Calculations on CaCoNiSi2 [I-4m2] with PET-OMat-S (machine-learned potential) yield an incompressibility of 104 GPa.

With MACE-MPA-0 (machine-learned potential), we obtain for NbRu3Ge2 [P4/mmm] an incompressibility of 247 GPa.

With DFT-PBEsol, we obtain for Y2ScRh3 [Cmmm] an incompressibility of 130 GPa.

Calculations on NbV3Te8 [R-3m] with rVV10 yield an incompressibility of 31 GPa.

With PET-OMat-S+D3(BJ) (machine-learned potential), we obtain for ordered Al0.125In0.125Ga0.75Te0.75Se0.25 [Cm] an incompressibility of 28 GPa.

With DFT (r2SCAN), we obtain for CrIr5 [Amm2] an incompressibility of 364 GPa.

With PET-OMAD-S (machine-learned potential), we obtain for Si2Ge [P4_32_12] an incompressibility of 67 GPa.

Calculations on HfTa2SiGe [Pmc2_1] with PET-MAD-S 1.6 (machine-learned potential) yield an incompressibility of 162 GPa.

Calculations on Ag3PtAu4Al8 [P1] with PET-OMat-S (machine-learned potential) yield an incompressibility of 96 GPa.

With PET-MAD-S 1.6 (machine-learned potential), we obtain for AgInTiS3 [Cmcm] an incompressibility of 57 GPa.

Calculations on Hf3Zr2Ti2N7 [C2/m] with DFT (r2SCAN) yield an incompressibility of 272 GPa.

Calculations on ordered Na0.75Li0.25BC [P-6m2] with DFT-PBEsol yield an incompressibility of 143 GPa.

Calculations on Ca2Zr3O8 [C2/m] with DFT-PBEsol yield an incompressibility of 123 GPa.

With HSEsol, we obtain for LaAlGe2 [P-3m1] an incompressibility of 77 GPa.

With DFT (r2SCAN), we obtain for V3CrAl5 [Imm2] (remark: doubtful) an incompressibility of 105 GPa.

Calculations on La4PtSeTeS [Imma] with PET-MAD-S 1.6 (machine-learned potential) yield an incompressibility of 64 GPa.

With DFT (r2SCAN), we obtain for RbCdSbBr3Cl3 [P1] an incompressibility of 13 GPa.

With HISS, we obtain for Mg2RhAl3 [R-3m] an incompressibility of 101 GPa.

With Stillinger-Weber (force field), we obtain for Hg2Zn8S2Te5Se3 [C2] an incompressibility of 68 GPa.

Calculations on ordered NaSe0.5S0.5 [P6_3mc] with DFT-PBEsol yield an incompressibility of 26 GPa.

With SevenNet-l3i5 (machine-learned potential), we obtain for Sr4RuGaO8 [Cmmm] (remark: not the ground state) an incompressibility of 112 GPa.

With PET-OMAD-S (machine-learned potential), we obtain for La2WMoC3 [Cm] an incompressibility of 127 GPa.

With DFT-PBEsol, we obtain for NaAgGa2Se4 [I-4] an incompressibility of 46 GPa.

Calculations on Cu4Zn3Al2 [P-3m1] with PET-OMat-S (machine-learned potential) yield an incompressibility of 113 GPa.

Calculations on Rb2TeBr4I2 [I4/m] with PET-MAD-S 1.6 (machine-learned potential) yield an incompressibility of 11 GPa.

Calculations on ZrCu2Si2 [I4/mmm] with DFT-PBEsol yield an incompressibility of 158 GPa.

Calculations on Al8P5Bi2As [Pm] with DFT-PBEsol yield an incompressibility of 69 GPa.

Calculations on Ba2Ca7 [P-31m] with PET-OMat-S (machine-learned potential) yield an incompressibility of 14 GPa.

With DFT (r2SCAN), we obtain for BaSrTlInI6 [R3] an incompressibility of 14 GPa.

Calculations on Sc2S2Te [Immm] with MACE-MPA-0 (machine-learned potential) yield an incompressibility of 43 GPa.

Calculations on Sc3CuAl2 [P4/mmm] with DFT-PBEsol yield an incompressibility of 86 GPa.

Calculations on FeCo4Ni2 [R3m] with MACE-MPA-0 (machine-learned potential) yield an incompressibility of 178 GPa.